First-principles data

ωB97M-V/SMD//B3LYP-D4 predicts that the intermediate in the aqueous oxidation of the Ge-Ge bond of Ge(OH)2-Ge on an edge of a ten-atom cage cut from germanium and capped with H, as on a (100) face (a cluster model of germanium) by HO2⁻ (3 further explicit waters, etchant at 1 mol/L, multistep oxidation; at this point: adduct) has a Wiberg bond index of the Ge–Ge bond to the leaving group of 0.89, an IAO atomic charge at the Ge centre of 0.95 e and a leaving Ge atom charge (IAO) of 0.00 e.

harmonic transition-state theory on RPBE//rev-vdW-DF2 predicts that the reaction SiH3Cl* → SiH3* + Cl* on Si-terminated NbSi2(10-12) precovered with 3.9 N(CH3)2 per nm² (1.53 nm² cell) (remark: the layer rearranges into a higher form than its reference, and a lower one may exist; any barrier to entering the layer is left out; only an estimate, as no saddle converged) has a decadic logarithm of the reactive sticking coefficient at 300 °C in the absence of blocking by the layer of -15.0.

G0W0@ωB97X-D3(BJ)//ωB97X-D3(BJ) predicts that gaseous Hf(OMe)4(NMe3) (name: tetramethoxo(trimethylamine)hafnium) (remark: not checked against measurements) has a BE of occupied level 13 (levels counted from the highest, degeneracies grouped) of 15.2 eV, a BE of occupied level 14 (levels counted from the highest, degeneracies grouped) of 15.2 eV, a BE of occupied level 15 (levels counted from the highest, degeneracies grouped) of 16.3 eV, a BE of occupied level 16 (levels counted from the highest, degeneracies grouped) of 16.8 eV, a BE of occupied level 17 (levels counted from the highest, degeneracies grouped) of 20.1 eV and a BE of occupied level 18 (levels counted from the highest, degeneracies grouped) of 21.4 eV.

rev-vdW-DF2 gives Ni_5 on fully CH3-terminated Si(111) (one CH3 on each top Si atom) (prior to any reaction with the substrate) (remark: the same calculation in r2SCAN+rVV10 missed its lab check; an atom lies within the surface; the lowest form lies wholly beneath the top layer; a larger cell may hold a lower, longer shape; the flat form isn't level) a ΔE(upright or heaped − flat-lying) of -0.13 eV.

PBEsol on rescaled r2SCAN geometries predicts that an unsupported 0.76-nm-thick nanosheet with (111) faces, made of cubic CoSi [P213, #198] (top surface Co-terminated (cut 0.71 Å above the next Si layer), bottom surface different, 12 atomic layers, ordered O coverage of 3 nm⁻² on the top surface only) (remark: this method missed its lab check on elements' work functions) has a (Φ_top + Φ_bottom)/2 of 5.04 eV.

PBEsol on rescaled r2SCAN geometries gives a free-standing 0.67 nm thick (100) film of NbP [I41md] (4 atomic layers, with 2.6 N atoms/nm² adsorbed in an ordered layer on the top face) (remark: this method missed its lab check on elements' work functions) a (Φ_top + Φ_bottom)/2 of 4.86 eV.

r2SCAN+rVV10 predicts that a free-standing ZrO2 slab (parent phase: monoclinic P21/c, orientation: (-111), cation layers: 6) (bare slab, 1 Zn_Zr + 1 V_O per 44 Å² cell, Zn in the topmost cation layer) (remark: this method missed its lab check) has an energy of segregation from the centre of the film (negative if favourable) of -1.847 eV per Zn.

DD-PBE0 on HSE06 geometries gives In_Hf–Ta_Hf in m-HfO2 (charge +1, spin 1/2, about C1 symmetry, nucleus: Hf with 7 O at 2.03 to 2.20 Å, 2.14 Å from the atom with the most spin) an atomic spin population (Voronoi partitioning) of -0.014 electrons.

r²SCAN gives an O atom (bonded to 2 In and 2 Ga; to 2 In and 1 Ga without the defect; 3.68 Å from the defect) at interstitial H (charge -1; as H on metal; nearest metals In at 1.8 Å, In at 2.0 Å, Ga at 2.4 Å, Ga at 3.3 Å and Ga at 3.6 Å) in amorphous In-Ga-O with In:Ga = 2:1 (remark: such values missed their lab check; a learned potential made the glass; usually not the lowest form at this charge) a ¹⁷O quadrupole coupling constant (C_Q) of 2.01 MHz and an electric field gradient asymmetry parameter of 0.13.

rev-vdW-DF2 gives an ordered monolayer of the carboxylic acid C19H38O2 (R-COOH → RCOO* + H*, R = octadecyl, H* on a surface anion) on wurtzite ZnO, clean (10-10) surface (surface density 2.98 molecules per nm², 1 in each cell) a N_gauche in the tails of 0 per cell, a number of adsorbate–surface bonds averaged over the molecules of 2 per molecule and a mean molecule–substrate oxygen–zinc bond distance of 2.01 Å.

r²SCAN predicts that C_O–Sr_Hf in HfZrO4 [Pc, #7] (polar orthorhombic phase, Hf and Zr in alternate (001) planes, charge -1, at a 3-fold site of O, C1 symmetry, local vibrational mode: the 2nd highest of 2, an asymmetric Hf-C-Zr stretch) (remark: its lab check passed, but had no case like this; may lie within the host's longitudinal optical band) has a wave number within the harmonic approximation of 796 cm-1.

r2SCAN+rVV10 predicts that Ga-substituted polar orthorhombic ZrO2 with Ga on 6.25% of cation sites and 1.56% of the O sites vacant to compensate it ((001) epitaxial film, biaxial strain of -2%, alloy modelled by one Zr30Ga2O63 SQS, spatially uniform switching by oxygen transit through the metal planes, via Pbcm) has a mean distance moved by the anions relative to the cations of 0.745 Å and an effective charge of an anion over its travel of -1.96 e.

r2SCAN+rVV10 gives the reaction GaCl3(g) → GaCl2* + Cl* (dissociative adsorption) at the two atoms of one dimer (bare As and bare As) on β phase of the c(4×4) reconstruction of clean AlAs(001) (site on the central dimer of its block, 1.28 nm² cell) (remark: so low a frequency is only rough) a lower bound on the imaginary frequency of the transition state of 81 cm-1.

harmonic transition-state theory on RPBE//rev-vdW-DF2 gives *CHNH → *CH + *NH on the Al-terminated (10-11) facet of Ni2Al3 a log₁₀ of the forward rate constant kf (s⁻¹) at 200 °C of -0.6, a log₁₀ of the forward rate constant kf (s⁻¹) at 300 °C of 1.9, a log₁₀ of the forward rate constant kf (s⁻¹) at 400 °C of 3.7 and a log10 of the reverse rate constant in s⁻¹ at 300 °C, per site at unit coverages of -10.4.

r²SCAN gives a Ga atom (bonded to 4 O and 1 H; to 5 O without the defect; 1.99 Å from the defect) at an O vacancy holding two H (charge +2; as one H on metal and a hydroxyl; the missing O was bonded to 3 Ga; nearest metals Ga at 1.8 Å, Ga at 2.0 Å, Ga at 2.2 Å, Ga at 3.1 Å and Zn at 3.6 Å) in amorphous Ga-Zn-O with Ga:Zn = 5:1 (remark: not checked against measurements; a learned potential made the glass; without the cell's charged background, about 0.2 eV higher per unit of positive charge; with the core hole its sign may differ) an initial-state Ga 1s core-level shift (CLS) from the mean Ga binding energy in the defect-free film of 0.51 eV and an initial-state Ga 1s core-level binding energy shift relative to the same atom in the defect-free structure of 0.46 eV.

HISS predicts that an O vacancy with added NH near the interface of Al2O3 on GaN(0001) (0.8 Å inside the a-Al2O3 layer, measured from interface 1 with the Ga-face (0001) of GaN) (remark: one site in one model; shallow levels aren't counted) has a charge state with minimum formation energy at the GaN VBM of 1 e and a stable charge state for the Fermi level at the GaN conduction band minimum of 0.00 e.